{"formula": "non-crystalline SiO2 carrying 4.1 fluorine atoms per nm² of surface", "case": "surface O atom (bonded to Si, and to O of the adsorbate; 2.0 Å below the adsorbate-free surface's top heavy atom) beside adsorbed atomic O, surface concentration Γ = 0.69 nm⁻²", "xc": "PBEsol ΔSCF on r²SCAN+rVV10 geometries", "remark": "its lab check passed, but had no case like this; one small patch, and a learned potential made the glass; the surface is metastable, as it has a lower form; a bond of the surface opens; less sure, as electrons probably drifted into a level that the hole pulls down", "O 1s binding energy (referenced to the vacuum level of the adsorbate-free surface, calibrated to one measured line) [eV]": 539.59, "O 1s binding energy shift relative to the substrate peak [eV]": 0.82}